Computed values

- H_i in amorphous InGaZnO4 generated with a cooling rate of 270 K/ps, 168-atom sample no. 1, Fermi level at the conduction band minimum, against ½H2: r²SCAN (remark: a learned potential made the glass; not checked against measurements) formation energy at the most stable site (charge +1) -1.15 eV, formation energy at the most stable site (charge -1, counting only the hydride at -1) 0.62 eV, formation energy at the most stable site (charge -1, as a hydroxyl beside two trapped electrons) 0.33 eV
- amorphous indium zinc oxide (In:Zn = 1:5 in atomic ratio) with interstitial hydrogen, 150-atom sample no. 5, Fermi level at the conduction band minimum, against ½H2: HISS (remark: a learned potential made the glass; not checked against measurements) formation energy at the most stable site (charge +1) -0.77 eV, formation energy at the most stable site (charge -1, counting only the hydride at -1) 0.24 eV
- interstitial H in amorphous Ga-Zn oxide (Ga:Zn = 2:1), 168-atom sample no. 3, Fermi level at the conduction band minimum, against ½H2: HSE (remark: a learned potential made the glass; not checked against measurements; includes a lasting rearrangement of the glass) formation energy at the most stable site (charge -1, as a hydroxyl beside two trapped electrons) -0.08 eV
- H interstitial in amorphous In-Ga-Zn-O (In:Ga:Zn = 2:1:2), 161-atom sample no. 1, Fermi level at the conduction band minimum, against ½H2: HISS (remark: a learned potential made the glass; not checked against measurements; includes a lasting rearrangement of the glass) formation energy at the most stable site (charge -1, as a hydroxyl beside two trapped electrons) 0.26 eV
- amorphous indium gallium oxide (In:Ga = 1:2 in atomic ratio) with interstitial hydrogen, 180-atom sample no. 1, Fermi level at the conduction band minimum, against ½H2: r²SCAN (remark: a learned potential made the glass; not checked against measurements; includes a lasting rearrangement of the glass) formation energy at the most stable site (charge -1, as a hydroxyl beside two trapped electrons) 0.10 eV
- amorphous indium gallium oxide (In:Ga = 1:1 in atomic ratio) with interstitial hydrogen, 180-atom sample no. 3, Fermi level at the conduction band minimum, against ½H2: DD-PBE0 (remark: a learned potential made the glass; not checked against measurements) formation energy at the most stable site (charge +1) -0.73 eV, formation energy at the most stable site (charge -1, counting only the hydride at -1) 0.64 eV
- H interstitial in amorphous In-Ga-Zn-O (In:Ga:Zn = 1:4:1), 174-atom sample no. 2, Fermi level at the conduction band minimum, against ½H2: HSE (remark: a learned potential made the glass; not checked against measurements) formation energy at the most stable site (charge +1) -0.53 eV, formation energy at the most stable site (charge -1, counting only the hydride at -1) 0.57 eV, formation energy at the most stable site (charge -1, as a hydroxyl beside two trapped electrons) -0.22 eV
- amorphous indium gallium oxide (In:Ga = 2:1 in atomic ratio) with interstitial hydrogen, 180-atom sample no. 5, Fermi level at the conduction band minimum, against ½H2: r²SCAN (remark: a learned potential made the glass; not checked against measurements; includes a lasting rearrangement of the glass) formation energy at the most stable site (charge -1, as a hydroxyl beside two trapped electrons) 0.77 eV
- interstitial H in amorphous In-Zn oxide (In:Zn = 5:1), 174-atom sample no. 3, Fermi level at the conduction band minimum, against ½H2: DD-PBE0 (remark: a learned potential made the glass; not checked against measurements) formation energy at the most stable site (charge +1) -1.42 eV, formation energy at the most stable site (charge -1, counting only the hydride at -1) 0.53 eV
- O vacancy in amorphous Ga–Zn–O with a cation ratio Ga:Zn of 1:5, 150-atom sample no. 6, Fermi level at the conduction band minimum, against ½O2: HSE (remark: a learned potential made the glass; not checked against measurements; corrected for the glass's own relaxation) formation energy at the most stable site (charge +2) 2.61 eV
- an O vacancy in amorphous In-Ga-Zn oxide (In:Ga:Zn = 5:1:6), 162-atom sample no. 5, Fermi level at the conduction band minimum, against ½O2: DD-PBE0 (remark: a learned potential made the glass; not checked against measurements) formation energy at the most stable site (charge +2) 2.68 eV, formation energy at the most stable site (charge 0) 2.72 eV
- interstitial H in amorphous In-Ga-Zn oxide (In:Ga:Zn = 3:1:1), 168-atom sample no. 6, Fermi level at the conduction band minimum, against ½H2: r²SCAN (remark: a learned potential made the glass; not checked against measurements) formation energy at the most stable site (charge +1) -1.52 eV, formation energy at the most stable site (charge -1, counting only the hydride at -1) 1.20 eV